Computed values

cubic ZrFe$_{2}$C (Fm$\bar{3}$m)
functional: MACE-MPA-0 (machine-learned potential)
C$_{11}$: 121.6 GPa
C$_{12}$: 177.5 GPa
C$_{44}$: -272.2 GPa

cubic Ni₂ReSn (Fm3̄m, cubic)
functional: PBE
remark: doubtful: the cell is unstable against strain in DFT
C$_{11}$: 177.9 GPa
C$_{12}$: 198.1 GPa
C$_{44}$: 80.09 GPa

rocksalt hafnium nitride (Fm$\bar{3}$m)
functional: PBE
remark: doubtful
C$_{11}$: 577.9 GPa
experiment: C11 679 GPa (rock salt)

trigonal ZrSi$_{3}$C$_{4}$ (P3m1)
functional: MACE-MPA-0 (machine-learned potential)
C$_{11}$: 300.9 GPa
C$_{12}$: 116.5 GPa
C$_{13}$: 112.9 GPa
C$_{33}$: 393.9 GPa
C$_{44}$: -12.02 GPa

tetragonal MoAl$_{2}$ (I4/mmm)
functional: vdW-DF-C09
remark: doubtful: the cell is unstable against strain in DFT
C$_{11}$: 112.5 GPa
C$_{12}$: 206.2 GPa
C$_{13}$: 112.5 GPa
C$_{33}$: 210.4 GPa
C$_{44}$: 84.35 GPa

rocksalt vanadium monoxide
functional: PBEsol
remark: not the ground state; doubtful: the cell is unstable against strain in DFT
C$_{11}$: 515.1 GPa
C$_{12}$: 154.6 GPa
C$_{44}$: -71.76 GPa

NaCaSb (P4/nmm)
functional: MACE-MPA-0 (machine-learned potential)
C$_{11}$: 40.03 GPa
C$_{12}$: 4.71 GPa
C$_{13}$: 17.49 GPa
C$_{33}$: 47.16 GPa
C$_{44}$: -7.57 GPa

trigonal NiAu$_{2}$InSn (P3m1)
functional: PET-OMat-S (machine-learned potential)
C$_{11}$: 78.74 GPa
C$_{12}$: 93.31 GPa
C$_{13}$: 54.88 GPa
C$_{33}$: 95.13 GPa
C$_{44}$: 10.02 GPa

tetragonal MgGeO$_{2}$ (P4mm)
functional: LDA
remark: doubtful: the cell is unstable against strain in DFT
C$_{11}$: 64.32 GPa
C$_{12}$: 93.23 GPa
C$_{13}$: 0.81 GPa
C$_{33}$: 15.02 GPa
C$_{44}$: -14.63 GPa

trigonal PbCdTe$_{2}$ (P3m1)
functional: PBEsol
C$_{11}$: 37.97 GPa
C$_{12}$: 24.16 GPa
C$_{13}$: 25.25 GPa
C$_{33}$: 52.08 GPa
C$_{44}$: -16.81 GPa

B2 TaRu (Pm$\bar{3}$m)
functional: r²SCAN+SOC
remark: doubtful: the cell is unstable against strain in DFT
C$_{11}$: 112.6 GPa
C$_{12}$: 347.1 GPa
C$_{44}$: 90.28 GPa

t-hafnia
functional: PBE
C$_{11}$: 351.1 GPa
C$_{12}$: 231.1 GPa
C$_{13}$: 58.17 GPa
C$_{33}$: 280.8 GPa
C$_{44}$: -8.60 GPa

cubic TaGe (F$\bar{4}$3m)
functional: PBEsol
remark: doubtful: the cell is unstable against strain in DFT
C$_{11}$: 103.9 GPa
C$_{12}$: 93.62 GPa
C$_{44}$: -15.87 GPa

cubic Mg$_{2}$PdIn (F$\bar{4}$3m)
functional: MACE-MPA-0 (machine-learned potential)
C$_{11}$: 58.22 GPa
C$_{12}$: 68.57 GPa
C$_{44}$: 49.42 GPa

rhombohedral InGaS$_{3}$ (R3c)
functional: SevenNet-0 (machine-learned potential)
C$_{11}$: 64.56 GPa
C$_{12}$: 74.49 GPa
C$_{13}$: 0.02 GPa
C$_{33}$: 22.28 GPa
C$_{44}$: 0.07 GPa

trigonal lanthanum lutetium oxide (P3m1)
functional: MACE-MPA-0 (machine-learned potential)
C$_{11}$: 169.3 GPa
C$_{12}$: 150.2 GPa
C$_{13}$: 74.77 GPa
C$_{33}$: 147.1 GPa
C$_{44}$: 49.54 GPa

rhombohedral ZrSiC$_{2}$ (R3m)
functional: PBEsol
remark: doubtful: the cell is unstable against strain in DFT
C$_{11}$: 283.1 GPa
C$_{12}$: 93.63 GPa
C$_{13}$: 96.92 GPa
C$_{33}$: 362.4 GPa
C$_{44}$: -18.27 GPa

tetragonal Li$_{4}$Cd$_{2}$CS$_{2}$ (P4/mmm)
functional: PET-MAD-S 1.6 (machine-learned potential)
C$_{11}$: 96.80 GPa
C$_{12}$: 66.58 GPa
C$_{13}$: 19.88 GPa
C$_{33}$: 55.05 GPa
C$_{44}$: 21.30 GPa

cubic CoAg$_{2}$ (Fm$\bar{3}$m)
functional: SevenNet-0 (machine-learned potential)
C$_{11}$: 88.46 GPa
C$_{12}$: 89.51 GPa
C$_{44}$: 11.76 GPa

cubic lanthanum (Im$\bar{3}$m)
functional: SevenNet-l3i5 (machine-learned potential)
remark: doubtful: the cell is unstable against strain in DFT
C$_{11}$: 18.82 GPa
C$_{12}$: 31.09 GPa
C$_{44}$: 12.48 GPa
experiment: C44 10 GPa (bcc, bcc phase, stabilised by temperature)

pyrite-type PdS2 (Pa-3)
functional: r2SCAN
remark: doubtful: the cell is unstable against strain in DFT
C$_{11}$: 87.20 GPa
C$_{12}$: 110.8 GPa
C$_{44}$: 35.61 GPa

cubic CdSn$_{3}$Te$_{4}$ (P$\bar{4}$3m)
functional: LDA
remark: doubtful: the cell is unstable against strain in DFT
C$_{11}$: 33.15 GPa
C$_{12}$: 35.95 GPa
C$_{44}$: -33.63 GPa

fluorite titanium dioxide
functional: rigid-ion Morse (force field)
C$_{11}$: 708.7 GPa
C$_{12}$: -12.44 GPa
C$_{44}$: -31.43 GPa

tetragonal BaPbSn$_{2}$Se$_{6}$ (P4/mmm)
functional: SevenNet-l3i5 (machine-learned potential)
C$_{11}$: 6.55 GPa
C$_{12}$: 125.5 GPa
C$_{13}$: 29.58 GPa
C$_{33}$: 97.44 GPa
C$_{44}$: -7.54 GPa